DFT results

r2SCAN+rVV10 run on initially unpassivated 4H-SiC(11-20) with 29.8 nm⁻² adsorbed O, 1.07 nm² slab cell (remark: a rebuilt layer, which a real surface needn't reach; from a provisional projection) finished: average O–Si ICOHP of added O bonded to 2 Si = -8.86 eV, mean ICOBI per O–Si bond, added O with 2 Si neighbours = 0.76